Simulation summary

We ran r2SCAN meta-GGA on rhombohedral ordered Hf0.75Ti0.25N [R-3m, #166] and found that its equilibrium crystal shape (ECS) elongation is 1, its equilibrium crystal shape (ECS) flatness is 1.01, its fractional area of the dominant set of symmetry-equivalent faces on the Wulff polyhedron is 92.8 %, its mean specific surface energy of the Wulff polyhedron is 1.61 J m⁻², its formation energy of a 5 nm nanoparticle is -1.717 eV/atom and its sphericity Ψ of the equilibrium particle shape is 0.82.
When tetragonal In3SbSe2 [I4/mmm, #139] is calculated with r2SCAN+rVV10, the equilibrium crystal shape (ECS) elongation is 1.09, the equilibrium crystal shape (ECS) flatness is 1, the fractional area of the dominant set of symmetry-equivalent faces on the Wulff polyhedron is 41 %, the mean specific surface energy of the Wulff polyhedron is 0.48 J m⁻², the formation energy of a 5 nm nanoparticle is -0.341 eV/atom and the sphericity Ψ of the equilibrium particle shape is 0.94.
We ran r2SCAN+rVV10 on tetragonal Sb2O(SO4)2 [P41212, #92] and found that its equilibrium crystal shape (ECS) elongation is 1, its equilibrium crystal shape (ECS) flatness is 2.032, its fractional area of the dominant set of symmetry-equivalent faces on the Wulff polyhedron is 54 %, its mean specific surface energy of the Wulff polyhedron is 0.45 J m⁻², its formation energy of a 5 nm nanoparticle is -1.398 eV/atom and its sphericity Ψ of the equilibrium particle shape is 0.85.
When tetragonal Fe4Al3 [I4/mmm, #139] is calculated with r2SCAN meta-GGA, the equilibrium crystal shape (ECS) elongation is 1, the equilibrium crystal shape (ECS) flatness is 1.29, the fractional area of the dominant set of symmetry-equivalent faces on the Wulff polyhedron is 42 %, the mean specific surface energy of the Wulff polyhedron is 1.70 J m⁻² and the formation energy of a 5 nm nanoparticle is -0.013 eV/atom.
We ran r2SCAN meta-GGA on orthorhombic Fe7Ni5 [Cmmm, #65] and found that its equilibrium crystal shape (ECS) elongation is 1.02, its equilibrium crystal shape (ECS) flatness is 1.02, its fractional area of the dominant set of symmetry-equivalent faces on the Wulff polyhedron is 23 %, its mean specific surface energy of the Wulff polyhedron is 2.37 J m⁻², its formation energy of a 5 nm nanoparticle is 0.176 eV/atom and its sphericity Ψ of the equilibrium particle shape is 0.95.
We ran r2SCAN+rVV10 on monoclinic CdSnSbAs [Cc, #9] and found that its equilibrium crystal shape (ECS) elongation is 1.02, its equilibrium crystal shape (ECS) flatness is 1.083, its fractional area of the dominant set of symmetry-equivalent faces on the Wulff polyhedron is 31 %, its mean specific surface energy of the Wulff polyhedron is 0.61 J m⁻², its formation energy of a 5 nm nanoparticle is 0.041 eV/atom and its sphericity Ψ of the equilibrium particle shape is 0.95.
When Cu2HgSiTe3Se [Cm] is calculated with r2SCAN+rVV10, the equilibrium crystal shape (ECS) elongation is 1.04, the equilibrium crystal shape (ECS) flatness is 1.13 and the fractional area of the dominant set of symmetry-equivalent faces on the Wulff polyhedron is 29 %.
We ran r2SCAN+rVV10 on tetragonal K2Ga3 [I4/mmm, #139] (remark: with most of the surface rearranged) and found that its equilibrium crystal shape (ECS) elongation is 1.02, its equilibrium crystal shape (ECS) flatness is 1, its fractional area of the dominant set of symmetry-equivalent faces on the Wulff polyhedron is 73 %, its mean specific surface energy of the Wulff polyhedron is 0.43 J m⁻², its formation energy of a 5 nm nanoparticle is -0.133 eV/atom and its sphericity Ψ of the equilibrium particle shape is 0.90.
We ran r2SCAN+rVV10 on rhombohedral Sc2BiSe [R-3m, #166] and found that its equilibrium crystal shape (ECS) elongation is 1.02, its equilibrium crystal shape (ECS) flatness is 1, its fractional area of the dominant set of symmetry-equivalent faces on the Wulff polyhedron is 100 %, its mean specific surface energy of the Wulff polyhedron is 0.617 J m⁻², its formation energy of a 5 nm nanoparticle is -1.182 eV/atom and its sphericity Ψ of the equilibrium particle shape is 0.81.
We ran r2SCAN+rVV10 on rhombohedral ordered Hf0.5Zr0.5N [R-3m, #166] and found that its equilibrium crystal shape (ECS) elongation is 1.01, its equilibrium crystal shape (ECS) flatness is 1, its fractional area of the dominant set of symmetry-equivalent faces on the Wulff polyhedron is 92 %, its mean specific surface energy of the Wulff polyhedron is 1.972 J m⁻², its formation energy of a 5 nm nanoparticle is -1.797 eV/atom and its sphericity Ψ of the equilibrium particle shape is 0.83.
When triclinic Ni6Pt5 [P1, #1] is calculated with r2SCAN meta-GGA, the equilibrium crystal shape (ECS) elongation is 1.02, the equilibrium crystal shape (ECS) flatness is 1.01, the mean specific surface energy of the Wulff polyhedron is 1.869 J m⁻², the formation energy of a 5 nm nanoparticle is 0.108 eV/atom and the sphericity Ψ of the equilibrium particle shape is 0.91.
We ran r2SCAN meta-GGA on trigonal Mg4Nb2O9 [P-3c1, #165] and found that its equilibrium crystal shape (ECS) elongation is 1, its equilibrium crystal shape (ECS) flatness is 1.13, its fractional area of the dominant set of symmetry-equivalent faces on the Wulff polyhedron is 36 %, its mean specific surface energy of the Wulff polyhedron is 1.28 J m⁻², its formation energy of a 5 nm nanoparticle is -2.891 eV/atom and its sphericity Ψ of the equilibrium particle shape is 0.94.
When monoclinic Hf6P2N [C2/m, #12] is calculated with r2SCAN meta-GGA, the equilibrium crystal shape (ECS) elongation is 1.09, the equilibrium crystal shape (ECS) flatness is 1.08, the fractional area of the dominant set of symmetry-equivalent faces on the Wulff polyhedron is 36 %, the mean specific surface energy of the Wulff polyhedron is 1.94 J m⁻², the formation energy of a 5 nm nanoparticle is -0.912 eV/atom and the sphericity Ψ of the equilibrium particle shape is 0.93.
We ran r2SCAN+rVV10 on CaLaGa [P63/mmc] and found that its equilibrium crystal shape (ECS) elongation is 1, its equilibrium crystal shape (ECS) flatness is 1.08, its fractional area of the dominant set of symmetry-equivalent faces on the Wulff polyhedron is 20 %, its mean specific surface energy of the Wulff polyhedron is 1.058 J m⁻², its formation energy of a 5 nm nanoparticle is -0.289 eV/atom and its sphericity Ψ of the equilibrium particle shape is 0.98.
When perovskite LaLuO3 is calculated with r2SCAN meta-GGA, the equilibrium crystal shape (ECS) elongation is 1.03, the equilibrium crystal shape (ECS) flatness is 1.05, the fractional area of the dominant set of symmetry-equivalent faces on the Wulff polyhedron is 63 %, the mean specific surface energy of the Wulff polyhedron is 1.222 J m⁻², the formation energy of a 5 nm nanoparticle is -3.639 eV/atom and the sphericity Ψ of the equilibrium particle shape is 0.93.
When tetragonal MgZr4N5 [I4/m, #87] is calculated with r2SCAN+rVV10, the equilibrium crystal shape (ECS) elongation is 1.01, the equilibrium crystal shape (ECS) flatness is 1, the mean specific surface energy of the Wulff polyhedron is 1.82 J m⁻², the formation energy of a 5 nm nanoparticle is -1.705 eV/atom and the sphericity Ψ of the equilibrium particle shape is 0.81.
We ran r2SCAN+rVV10 on monoclinic Cu2AlSe3 [Cc, #9] and found that its equilibrium crystal shape (ECS) elongation is 1.07, its equilibrium crystal shape (ECS) flatness is 1.008, its mean specific surface energy of the Wulff polyhedron is 0.64 J m⁻², its formation energy of a 5 nm nanoparticle is -0.450 eV/atom and its sphericity Ψ of the equilibrium particle shape is 0.94.
We ran r2SCAN+rVV10 on tetragonal Ag3Hg2In3Te8 [P-4, #81] and found that its equilibrium crystal shape (ECS) elongation is 1, its equilibrium crystal shape (ECS) flatness is 1.44, its fractional area of the dominant set of symmetry-equivalent faces on the Wulff polyhedron is 37 %, its mean specific surface energy of the Wulff polyhedron is 0.325 J m⁻², its formation energy of a 5 nm nanoparticle is -0.188 eV/atom and its sphericity Ψ of the equilibrium particle shape is 0.87.
We ran r2SCAN+rVV10 on orthorhombic Zr3GaN [Cmcm, #63] and found that its equilibrium crystal shape (ECS) elongation is 1.05, its equilibrium crystal shape (ECS) flatness is 1.028, its fractional area of the dominant set of symmetry-equivalent faces on the Wulff polyhedron is 31 %, its mean specific surface energy of the Wulff polyhedron is 2.21 J m⁻², its formation energy of a 5 nm nanoparticle is -0.927 eV/atom and its sphericity Ψ of the equilibrium particle shape is 0.94.
We ran r2SCAN meta-GGA on orthorhombic Ca3TaN3 [Cmcm, #63] and found that its equilibrium crystal shape (ECS) elongation is 1.18, its equilibrium crystal shape (ECS) flatness is 1.024, its fractional area of the dominant set of symmetry-equivalent faces on the Wulff polyhedron is 31 %, its mean specific surface energy of the Wulff polyhedron is 0.93 J m⁻², its formation energy of a 5 nm nanoparticle is -1.116 eV/atom and its sphericity Ψ of the equilibrium particle shape is 0.87.
When L12 TiCo3 is calculated with r2SCAN meta-GGA, the equilibrium crystal shape (ECS) elongation is 1, the equilibrium crystal shape (ECS) flatness is 1, the fractional area of the dominant set of symmetry-equivalent faces on the Wulff polyhedron is 35 %, the mean specific surface energy of the Wulff polyhedron is 2.521 J m⁻², the formation energy of a 5 nm nanoparticle is 0.064 eV/atom and the sphericity Ψ of the equilibrium particle shape is 0.97.
We ran r2SCAN+rVV10 on In4BiTe2 [I41/amd] and found that its equilibrium crystal shape (ECS) elongation is 1, its equilibrium crystal shape (ECS) flatness is 1.05, its mean specific surface energy of the Wulff polyhedron is 0.358 J m⁻², its formation energy of a 5 nm nanoparticle is -0.050 eV/atom and its sphericity Ψ of the equilibrium particle shape is 0.98.
When ScZr2N3 [Immm] is calculated with r2SCAN+rVV10, the equilibrium crystal shape (ECS) elongation is 1.02, the equilibrium crystal shape (ECS) flatness is 1, the mean specific surface energy of the Wulff polyhedron is 1.85 J m⁻², the formation energy of a 5 nm nanoparticle is -1.932 eV/atom and the sphericity Ψ of the equilibrium particle shape is 0.81.
When rhombohedral Y8ZrN6 [R-3, #148] is calculated with r2SCAN+rVV10, the equilibrium crystal shape (ECS) elongation is 1, the equilibrium crystal shape (ECS) flatness is 1.138, the mean specific surface energy of the Wulff polyhedron is 1.33 J m⁻² and the formation energy of a 5 nm nanoparticle is -1.380 eV/atom.
When TiSe3 [P21/m] is calculated with r2SCAN+D4, the equilibrium crystal shape (ECS) elongation is 2.76, the equilibrium crystal shape (ECS) flatness is 1.55, the fractional area of the dominant set of symmetry-equivalent faces on the Wulff polyhedron is 39 %, the mean specific surface energy of the Wulff polyhedron is 0.25 J m⁻², the formation energy of a 5 nm nanoparticle is -0.912 eV/atom and the sphericity Ψ of the equilibrium particle shape is 0.77.
We ran r2SCAN+rVV10 on chalcopyrite LiInTe2 and found that its equilibrium crystal shape (ECS) elongation is 1.12, its equilibrium crystal shape (ECS) flatness is 1, its fractional area of the dominant set of symmetry-equivalent faces on the Wulff polyhedron is 45 %, its mean specific surface energy of the Wulff polyhedron is 0.446 J m⁻², its formation energy of a 5 nm nanoparticle is -0.629 eV/atom and its sphericity Ψ of the equilibrium particle shape is 0.93.
When hexagonal CaHf3N4 [P63/mmc, #194] is calculated with r2SCAN meta-GGA, the equilibrium crystal shape (ECS) elongation is 1, the equilibrium crystal shape (ECS) flatness is 1.041, the fractional area of the dominant set of symmetry-equivalent faces on the Wulff polyhedron is 60 %, the mean specific surface energy of the Wulff polyhedron is 1.79 J m⁻², the formation energy of a 5 nm nanoparticle is -1.673 eV/atom and the sphericity Ψ of the equilibrium particle shape is 0.93.
When hexagonal CaTa3S6 [P63/mcm, #193] is calculated with r2SCAN meta-GGA (remark: with most of the surface rearranged), the equilibrium crystal shape (ECS) elongation is 1, the equilibrium crystal shape (ECS) flatness is 1.369, the fractional area of the dominant set of symmetry-equivalent faces on the Wulff polyhedron is 54 %, the mean specific surface energy of the Wulff polyhedron is 0.95 J m⁻², the formation energy of a 5 nm nanoparticle is -1.384 eV/atom and the sphericity Ψ of the equilibrium particle shape is 0.93.
We ran r2SCAN meta-GGA on hexagonal Ti2PbC [P63/mmc, #194] and found that its equilibrium crystal shape (ECS) elongation is 1, its equilibrium crystal shape (ECS) flatness is 1.03, its fractional area of the dominant set of symmetry-equivalent faces on the Wulff polyhedron is 36 %, its mean specific surface energy of the Wulff polyhedron is 1.512 J m⁻², its formation energy of a 5 nm nanoparticle is -0.494 eV/atom and its sphericity Ψ of the equilibrium particle shape is 0.95.
We ran r2SCAN+rVV10 on NiAs-type RhTe (remark: with most of the surface rearranged) and found that its equilibrium crystal shape (ECS) elongation is 1.29, its equilibrium crystal shape (ECS) flatness is 1, its fractional area of the dominant set of symmetry-equivalent faces on the Wulff polyhedron is 76 %, its mean specific surface energy of the Wulff polyhedron is 0.67 J m⁻², its formation energy of a 5 nm nanoparticle is -0.247 eV/atom and its sphericity Ψ of the equilibrium particle shape is 0.93.
When orthorhombic Zr3GaC [Cmcm, #63] is calculated with r2SCAN meta-GGA, the equilibrium crystal shape (ECS) elongation is 1.04, the equilibrium crystal shape (ECS) flatness is 1.138, the fractional area of the dominant set of symmetry-equivalent faces on the Wulff polyhedron is 29 %, the mean specific surface energy of the Wulff polyhedron is 1.97 J m⁻², the formation energy of a 5 nm nanoparticle is -0.501 eV/atom and the sphericity Ψ of the equilibrium particle shape is 0.94.
We ran r2SCAN+rVV10 on orthorhombic Ca2Zn3Ge [Pmc21, #26] and found that its equilibrium crystal shape (ECS) elongation is 1.16, its equilibrium crystal shape (ECS) flatness is 1.09, its fractional area of the dominant set of symmetry-equivalent faces on the Wulff polyhedron is 39 %, its mean specific surface energy of the Wulff polyhedron is 1.012 J m⁻², its formation energy of a 5 nm nanoparticle is -0.292 eV/atom and its sphericity Ψ of the equilibrium particle shape is 0.93.